{"formula": "ZrHCl₃* → ZrCl₃* + H* over the clean Al-terminated D023-ZrAl₃(110) surface", "xc": "r2SCAN+rVV10//rev-vdW-DF2", "remark": "the same calculation in rev-vdW-DF2 missed its lab check", "activation barrier relative to the adsorbed reactant [eV]": 0.78}
{"formula": "quartz (SiO₂)", "sg": "P3₂21", "case": "defect pair of a Hf-for-Si substitution and a N-for-O substitution (Hf_Si–N_O), spin-1 center in the +1 charge state, symmetry close to C1", "xc": "DD-PBE0 on HSE06 geometries", "remark": "such values missed their lab check; not corrected for spin contamination", "D_SS [MHz]": 53466, "magnitude of the spin-spin contribution to the fine-structure parameter E [MHz]": 163}
{"formula": "H interstitial near the a-SiO₂/β-Ga₂O₃(010) interface", "case": "distance to interface 2 = 1.6 Å, in a-SiO₂, CN(O) = 1 at q = +1, CN(Ga) = 1 at q = -1", "xc": "HSE06", "remark": "one site in one model; a metastable level; includes a wider rearrangement of the stack; the H stays a proton, with its electrons on the stack's own atoms; its depth differs with its charge; this method missed its lab check", "(0/-1) charge transition level above the VBM of β-Ga₂O₃ [eV]": 2.39, "transition level below conduction band of β-Ga2O3 (0/-1) [eV]": 1.81, "(0/-1) charge transition level above the VBM of amorphous SiO₂ [eV]": 2.18, "E_C − E_t (0/-1, a-SiO₂) [eV]": 5.29}
{"formula": "GeO₂ on (001)-oriented Ge", "case": "Ge atom (bonded to 3 O at 1.78 to 1.83 Å and 1 Ge at 2.77 Å; 1.4 Å from the defect's centre; 3.8 Å into the amorphous GeO2 from the interface) at an O vacancy (charge 0; 3.5 Å into the amorphous GeO2 from the interface) in a stack", "xc": "HSE06", "remark": "one small model of the interface", "IAO partial charge on Ge in the ground state [e]": 1.27}
{"formula": "ferroelectric orthorhombic HfO₂", "case": "defect pair of a C-for-O substitution and a C-for-O substitution (C_O–C_O), charge +4, at a 4-fold site of O, C1 symmetry, atom: one of the defect's two C, with 1 C, 2 O and 3 Hf as neighbours", "xc": "r²SCAN", "on-site IFC along the stiffest principal axis (rest of the lattice fixed) [eV/Å²]": 64.9, "self-force constant along the middle principal axis with the rest of the lattice frozen [eV/Å²]": 40.4, "minimum principal value of the onsite force-constant tensor Φ_ii (all other atoms clamped) [eV/Å²]": 21.1}
{"formula": "H transfer to the surface, BH₂OC(CF₃)(CHC(CF₃)(O))* → BHOC(CF₃)(CHC(CF₃)(O))* + H*, on Ir(111)", "xc": "harmonic transition-state theory on optB88-vdW//rev-vdW-DF2", "remark": "the same calculation in rev-vdW-DF2 missed its lab check on barriers; the path may not begin at the reactant's pose; no saddle was found on the path", "log10 of the reverse reaction rate per site in s⁻¹ at unit coverages and 300 °C": 10.3}
{"formula": "bilayer of GaSe-type Ga2SSe (S-Ga-Ga-Se from the bottom) on HfS2 in AbC BccB stacking", "case": "stacking written from the bottom layer up, anion sites capitalized, lattice mismatch fully accommodated by strain", "xc": "HSE06-D3(BJ) on r2SCAN+rVV10 geometries", "remark": "not checked against measurements", "electrostatic potential jump from the vacuum below to the vacuum above [mV]": 198.2}
{"formula": "α-AlF3(11-20)", "case": "ligand transfer F* + SiHCl(CH3)2 → Cl* + SiHF(CH3)2, which hands Cl to a top Al atom (originally bonded to 5 F), 1.39 nm² cell", "xc": "ωB97M-V//r2SCAN+rVV10", "remark": "r2SCAN+rVV10 missed its lab check on barriers; a lower path may exist", "reaction barrier with respect to the adsorbed reactant [eV]": 0.75, "ΔE_TS (relative to the separated reactants) [eV]": -0.28, "reverse activation energy from the adsorbed products [eV]": 0.47}
{"formula": "hexagonal La₂O₃", "case": "defect pair of a Hf-for-La substitution and an O interstitial (Hf_La–Oᵢ), lowest-energy structure taken separately for each charge", "xc": "HSE06", "remark": "not checked against measurements", "ΔV_rel (q = -1, E_F = E_V) [Å3]": 7.6, "Ω_rel for q = -1 with E_F at the conduction-band minimum [Å3]": 6.8, "linear strain dependence of the formation energy under in-plane biaxial tension on (001), defect charge -1, Fermi level pinned at the valence band edge [meV/%]": 65, "formation energy strain slope, uniaxial tension ∥ [100], q = -1, E_F − E_VBM = 0 [meV/%]": 11}
{"formula": "amorphous Al2O3 on amorphous InGaZnO4", "case": "added F atom (bonded to 1 Ga at 2.04 Å, 1 Zn at 2.19 Å and 1 In at 2.32 Å; 6.3 Å into the amorphous InGaZnO4 from the interface) at an O vacancy with added F (charge +1; 6.3 Å into the amorphous InGaZnO4 from the interface) in a stack", "xc": "HSE06", "remark": "one small model of the interface", "IAO partial charge on F in the ground state [e]": -0.56}
{"formula": "reaction Hf(N(CH3)2)3(NH)* + H* → Hf(N(CH3)2)2(NH)* + HN(CH3)2* on Hf/N-terminated HfN(100)", "xc": "rev-vdW-DF2", "remark": "a much lower path may exist", "r(Hf···N) of the scissile bond in the transition structure [Å]": 2.90, "N-H bond length in the transition state (forming bond) [Å]": 1.41, "imaginary frequency of the transition state (magnitude, rigid slab) [cm⁻¹]": 1253, "q_Bader(ads) at the TS [e]": -0.64, "ΔE_ZPE‡ for the forward reaction [eV]": 0.03}
{"formula": "Cu₂Al₃", "sg": "P3̄m1", "case": "freestanding 0.5-nm-thick (0001)-oriented thin film, slab of 5 atomic planes cleaved to leave Al 0.95 Å above the underlying Cu plane on each face, conduction along [112̄0] at 300 K", "xc": "RPBE on rescaled r2SCAN geometries", "remark": "not checked against measurements", "ballistic conductance per unit width G/W [G₀/nm]": 6.68, "ballistic conductance per unit cross-sectional area [×10¹⁵ S/m²]": 1.02, "(G_bal/A)/(G_bal/A)_bulk": 1.67, "σ/σ_bulk in the constant relaxation time approximation with τ = τ_bulk": 1.71}